{"compound": "InGaNSb", "space_group": "R3m", "system": "-2.4% uniaxial strain along [0001]", "method": "PBEsol+D3(BJ)", "remark": "doubtful", "average Fermi velocity [10⁵ m/s]": 4.235}
{"compound": "hexagonal close-packed La", "system": "+3% (0001) biaxial strain, out-of-plane dimension fixed", "method": "r²SCAN", "remark": "doubtful", "average Fermi velocity [10⁵ m/s]": 4.238}
{"compound": "beta-MgPd3", "space_group": "Pm-3m", "method": "r²SCAN", "remark": "doubtful", "average Fermi velocity [10⁵ m/s]": 3.328}
{"compound": "hcp Sn", "space_group": "P63/mmc", "system": "at 1.5 GPa", "method": "WC", "remark": "doubtful", "average Fermi velocity [10⁵ m/s]": 13.00}
{"compound": "MnFeCo2", "space_group": "P2/m, no. 10", "method": "PBEsol", "average Fermi velocity [10⁵ m/s]": 2.316, "spin polarization near the Fermi level [%]": 3.56, "max. atomic spin moment ms [μ_B]": 2.379}
{"compound": "CuCl2", "space_group": "P4/mmm", "method": "r2SCAN+D3(BJ)", "average Fermi velocity [10⁵ m/s]": 4.727}
{"compound": "AlAgCu2", "space_group": "P-3m1", "system": "on the lattice of NiAgCu2", "method": "LDA", "average Fermi velocity [10⁵ m/s]": 8.121}
{"compound": "ordered Ta0.5Nb0.5N", "space_group": "P4/mmm, no. 123", "method": "PBE", "average Fermi velocity [10⁵ m/s]": 8.397}
{"compound": "L11 NiCu", "space_group": "R-3m", "method": "revTPSS", "average Fermi velocity [10⁵ m/s]": 3.350}
{"compound": "HfMoN2", "space_group": "P-3m1, no. 164", "system": "+2.25% axial strain in the [1-100] direction", "method": "r²SCAN", "remark": "doubtful", "average Fermi velocity [10⁵ m/s]": 3.395}
{"compound": "NiAl2", "space_group": "P-3m1", "system": "+0.5% biaxial strain in the (0001) plane", "method": "r²SCAN", "remark": "doubtful", "average Fermi velocity [10⁵ m/s]": 6.088}
{"compound": "CdIn2", "space_group": "Fm-3m, no. 225", "method": "PBEsol", "remark": "doubtful", "average Fermi velocity [10⁵ m/s]": 12.63}